Computed values

DD-PBE0 on HSE06 geometries run on zinc-blende InP (F-43m), Cd on In's site next to Cd on In's site, charge -1, spin 1/2, about C2v symmetry, nucleus: Cd with 4 P at 2.54 to 2.60 Å, part of the defect, 2.6 Å from the atom with the most spin, mean of 2 alike (remark: probably depends on the cell's size; the isotropic part lacks core polarization) finished: isotropic part of the hyperfine interaction with cadmium-111 = 101 MHz, axial part (A∥ − a_iso)/2 of the cadmium-111 hyperfine interaction = -16.9 MHz